Calculated properties

a-InGaZnO4, Ga atom (neighbours O at 1.80, 1.83 and 1.84 Å; H at 1.66 Å; nearest metal Zn at 2.91 Å; 1.66 Å from the defect) at an O vacancy holding one H (charge +1; as H on metal; the missing O was bonded to 1 In, 1 Ga and 1 Zn; nearest metals Ga at 2.0 Å, Zn at 2.0 Å, In at 2.5 Å, Zn at 3.2 Å and In at 3.4 Å) by r2SCAN meta-GGA (remark: such values missed their lab check; a learned potential made the glass) -> ⁷¹Ga C_Q 13.1 MHz, η (EFG) 0.62
gaseous Zn(OiPr)⁺, singlet, cation of: isopropoxozinc by ωB97X-D3(BJ) (remark: the ion is at best metastable) -> d(Zn–O) 1.783 Å